{"formula": "(010)-oriented Cu2SeSiTe2 surface", "sg": "Cmc21, orthorhombic", "case": "7.0-Å-thick slab", "xc": "DFT (PBEsol)", "vacuum work function [eV]": 4.74}
{"formula": "(110)-oriented Al4Co5W surface", "sg": "P4/mmm, tetragonal", "case": "7.8-Å-thick slab", "xc": "r2SCAN meta-GGA", "surface formation energy [J/m²]": 2.65}
{"formula": "(100)-oriented CuPtW surface", "sg": "P4/nmm, tetragonal", "case": "4.1-Å-thick slab", "xc": "r2SCAN meta-GGA", "theoretical E_g [eV]": 0.00}
{"formula": "SnPtS2Se2", "sg": "C2/m", "xc": "DFT-LDA", "remark": "doubtful: it relaxed to a cell whose proportions differ from the given one's by over 8%", "average volume per atom [Å3/atom]": 20.3}
{"formula": "CoNbTe2", "sg": "Cmce, orthorhombic", "xc": "DFT (PBEsol)", "remark": "doubtful: it includes the strain energy of another functional's geometry", "heat of formation [eV/atom]": -0.32}
{"formula": "vysotskite (PdS)", "sg": "P42/m", "case": "Mg substituting for Pd (site 2 of 3), 1 in 16", "xc": "vdW-DF3-opt1", "remark": "doubtful: it includes the strain energy of another functional's geometry", "substitution energy [eV]": -1.47}
{"formula": "Ta2W3", "case": "(001) film, about 8 Å thick ({100} on the underlying cubic axes), with Nb for the outermost W", "xc": "r2SCAN meta-GGA", "vacuum work function [eV]": 3.96}
{"formula": "Ga2SeTe", "sg": "P3m1, trigonal", "case": "neutral gallium-site vacancy (site 6 of 6), 36-atom supercell, referenced to the pure elements", "xc": "DFT-LDA", "remark": "doubtful: it includes the strain energy of another functional's geometry", "formation energy [eV]": 1.89}
{"formula": "(001)-oriented I3In2Na surface", "sg": "Immm, orthorhombic", "case": "14.3-Å-thick slab", "xc": "TM", "CBM depth below vacuum [eV]": 3.15}
{"formula": "Co2PtRh", "sg": "P4/mmm, tetragonal", "case": "neutral hydrogen in an interstitial position, 32-atom supercell", "xc": "DFT (PBEsol)", "density of states N(E) averaged over approximately E_F ± 0.4 eV [states/eV per atom]": 1.331, "spin polarization P close to the Fermi level [%]": -23.25, "total spin magnetic moment of the cell [Bohr magnetons]": 35.42, "max. atomic spin moment m_s [Bohr magnetons]": 1.793}
{"formula": "HfTaS2Te2", "sg": "P3m1", "case": "neutral S vacancy (next to 3 Ta), 24-atom cell", "xc": "rMS-RPBEl", "density of states N(E) averaged over approximately E_F ± 0.4 eV [states/eV per atom]": 0.360}
{"formula": "Au2RhSc", "sg": "I4/mmm, tetragonal", "case": "hafnium-for-scandium substitution, substituted fraction x = 1/9", "xc": "MACE-MPA-0 (machine-learned potential)", "substitution energy [eV]": -0.14}
{"formula": "InPt3", "sg": "C2/m, monoclinic", "case": "neutral platinum-site vacancy (site 1 of 3), indium-rich, 32 atoms/cell", "xc": "DFT (PBEsol)", "formation energy [eV]": 0.42}
{"formula": "ScTaO4", "sg": "Pmn21", "case": "P substituting for O (site 2 of 4), 1 in 16", "xc": "r2SCAN meta-GGA", "cell length a [Å]": 3.906, "lattice parameter b [Å]": 6.186, "unit cell dimension c [Å]": 9.380, "⟨d⟩ from the doped site to its 2 NNs [Å]": 2.520}
{"formula": "(100)-oriented Hf4Rh3Zn surface", "sg": "I4/mmm, tetragonal", "case": "11.6-Å-thick slab", "xc": "DFT (PBEsol)", "remark": "doubtful: the cells may differ in a second way, such as a distortion that only some of them made, so their differences needn't come from the stated change", "surface formation energy [J/m²]": 1.71}
{"formula": "Pb4SnSe5", "sg": "C2/m", "case": "(100) surface, 12.4 Å film", "xc": "r²SCAN+rVV10", "CBM depth below vacuum [eV]": 3.75}
{"formula": "AuSrZn3", "sg": "I4mm, tetragonal", "xc": "HISS", "density of states N(E) averaged over approximately E_F ± 0.2 eV [states/eV per atom]": 0.441}
{"formula": "CV2", "sg": "P-3m1, trigonal", "case": "ruthenium-for-vanadium substitution, substituted fraction x = 1/18", "xc": "PET-OMat-S (machine-learned potential)", "substitution energy [eV]": 1.07}
{"formula": "(11-20)-oriented Co3Ni2Rh surface", "sg": "P3m1, trigonal", "case": "3.8-Å-thick slab", "xc": "DFT (PBEsol)", "⟨d_NN⟩ [Å]": 2.329, "slab thickness between the outermost nuclei [Å]": 2.573, "closest atom–atom distance [Å]": 2.245}
{"formula": "(001)-oriented K2NiF4-type calcium orthosilicate surface", "case": "5.8-Å-thick slab", "xc": "HSE06 hybrid DFT", "ionization potential (IP) [eV]": 4.83}
{"formula": "cesium hexafluorobromate(V)", "sg": "R-3m, rhombohedral", "xc": "r²SCANh", "theoretical E_g [eV]": 5.19}
{"formula": "vanadium tetraphosphide", "case": "(001) surface slab, with a thickness of about 8 Å", "xc": "r2SCAN meta-GGA", "density of states N(E) averaged over approximately E_F ± 0.2 eV [states/eV per atom]": 0.542}
{"formula": "(001)-oriented AlNaSe2 surface", "sg": "C2/m, monoclinic", "case": "5.6-Å-thick slab", "xc": "DFT (PBEsol)", "CBM depth below vacuum [eV]": 3.88}
{"formula": "(001)-oriented Ba2NiO4 surface", "sg": "I4/mmm, tetragonal", "case": "19.3-Å-thick slab", "xc": "r2SCAN meta-GGA", "⟨d_NN⟩ [Å]": 2.140, "slab thickness between the outermost nuclei [Å]": 16.77, "closest atom–atom distance [Å]": 1.869}
{"formula": "Ga8N7P", "sg": "Cm, monoclinic", "case": "neutral gallium-site vacancy (site 3 of 6), 32-atom supercell", "xc": "MS1", "remark": "doubtful", "total spin magnetic moment of the cell [Bohr magnetons]": 0.120, "max. atomic spin moment m_s [Bohr magnetons]": 0.019}
{"formula": "CuHfSn", "sg": "P4/nmm, tetragonal", "case": "titanium-for-hafnium substitution, substituted fraction x = 1/8", "xc": "r2SCAN meta-GGA", "remark": "doubtful: it includes the strain energy of another functional's geometry", "substitution energy [eV]": 0.25}
{"formula": "B3Ru2", "sg": "P63/mmc, hexagonal", "case": "nitrogen-for-boron substitution (6-fold site), substituted fraction x = 1/24", "xc": "DFT (PBEsol)", "density of states N(E) averaged over approximately E_F ± 0.4 eV [states/eV per atom]": 0.290}
{"formula": "BaNiO2", "sg": "Cmcm", "case": "In substituting for Ni, 1 in 8", "xc": "HSE06 hybrid DFT", "theoretical energy separation between the highest filled and lowest empty states [eV]": 1.526, "total spin magnetic moment of the cell [Bohr magnetons]": 1, "max. atomic spin moment m_s [Bohr magnetons]": 0.554}
{"formula": "Ca3N3V", "sg": "Cmcm, orthorhombic", "case": "lead-for-vanadium substitution, substituted fraction x = 1/4", "xc": "DFT (PBEsol)", "total spin magnetic moment of the cell [Bohr magnetons]": 0.993, "max. atomic spin moment m_s [Bohr magnetons]": 0.268}
{"formula": "LuPb2", "sg": "I4/mmm", "case": "(100) surface, 11.5 Å film", "xc": "LDA (VWN)", "theoretical E_g [eV]": 0.00}
{"formula": "NbSi4Ti4V", "sg": "P4/m, tetragonal", "xc": "r2SCAN meta-GGA", "reflectivity at 589 nm [%]": 51.20, "optical constant n at 589 nm": 3.291, "optical constant n at 193 nm": 2.159, "imaginary part of the refractive index at 193 nm": 2.317}
{"formula": "Ge13Sn", "sg": "Imm2, orthorhombic", "case": "neutral germanium-site vacancy (site 2 of 7), 28-atom supercell", "xc": "r2SCAN meta-GGA", "density of states N(E) averaged over approximately E_F ± 0.4 eV [states/eV per atom]": 0.146}